Computed values

Compound & Space group & Functional & Magnetic moment per atom [Bohr magnetons per atom] \\
\hline
EuRe2Al4 & I4/mmm & DFT (r2SCAN) & 0.99 \\